Simulation summary

The reaction PhCOOH → C7H5O2* + H* (by O-H scission, opening one of the surface's Si-O bonds; PhCOOH = benzoic acid) on amorphous SiO2 with 4.1 OH/nm² (surface cell area 1.45 nm²) was studied in HSE06-D3(BJ)//r2SCAN+rVV10 (remark: r2SCAN+rVV10 missed its lab check on barriers; one patch of a glass that a learned potential made; the slab has a lower form), where its activation barrier (from the adsorbed state) equals 1.34 eV and its transition-state energy (relative to the separated reactants) equals -0.19 eV. Within optB88-vdW//r2SCAN+rVV10, the reaction Si-H* + EtOH → Si-OEt* + H2 (EtOH = ethanol) on H-capped silicon (100)-(2×1) surface, one H on each atom of the dimers (surface cell area 1.18 nm²) (remark: r2SCAN+rVV10 missed its lab check on barriers) is found to have an activation barrier (from the adsorbed state) of 1.42 eV and a transition-state energy (relative to the separated reactants) of 1.03 eV.